First-principles data

## RhMo7(P2O7)8 (P-1)
r2SCAN+U results
volume per atom: 12.8 Å^3/atom

## Hf2TiN (Immm), (103) face
RPBE results
E_ads of CO (RPBE): -3.36 eV

## antifluorite rubidium monoxide
hybrid DFT (HSE06) results
calculated energy gap: 2.69 eV

## Li6AuSn (R-3m)
r2SCAN+rVV10 results
magnetic moment: 0.00 μB/atom

## AlGeO3 (P-31m)
hybrid DFT (HSE06) results
ΔEf: -2.35 eV/atom

## Zn2Sn2SbAs3 (C2), (310) face
r2SCAN+rVV10 results
γ_surf: 0.81 J m-2

## Cu2BeSiS4 (I-42m)
hybrid DFT (HSE06) results
volume per atom: 16.8 Å^3/atom

## YbAlB4 (Pbam)
DFT (PBEsol) results
modulus of elasticity in shear: 158 GPa
Young's modulus: 366 GPa

## PaFeAl (C2/m), (31-1) surface, no spin
DFT (r2SCAN) results
γ_surf: 1.48 J m-2

## Sc4Ni3Ir (Pmmm)
DFT (r2SCAN) results
modulus of elasticity in shear: 55 GPa
Young's modulus: 145 GPa

## Ir4Zn3Si (I4/mmm)
DFT (r2SCAN) results
ρ: 15.52 g/cm3
formation energy with respect to competing phases: 5 meV/atom
atomisation energy per atom: 5.07 eV/atom
total density of states (TDOS) at EF: 0.23 per eV per atom

## CoNi (Pmma)
DFT (r2SCAN) results
modulus of elasticity in shear: 95 GPa
Young's modulus: 250 GPa
expt.: CoNi (fcc, Fm-3m): shear modulus 69.6 GPa, Young's modulus 183.4 GPa (tensile test)

## Sc2ZrCo (Pnma), (031) surface, no spin
DFT (r2SCAN) results
γ_surf: 1.53 J m-2

## Zr3Al3C5 (P63/mmc)
DFT (PBEsol) results
modulus of elasticity in shear: 161 GPa
Young's modulus: 382 GPa
expt.: shear modulus 157 GPa (ceramic), Young's modulus 374 GPa (ceramic)

## Ti11O14 (C2/m), (10-1) surface
RPBE results
E_ads(H) from RPBE: -0.115 eV

## Cu2HgGeTe2Se2 (C2)
r2SCAN+rVV10 results
ρ: 6.63 g/cm3
formation energy with respect to competing phases: 21 meV/atom
atomisation energy per atom: 3.12 eV/atom
total density of states (TDOS) at EF: 0.01 per eV per atom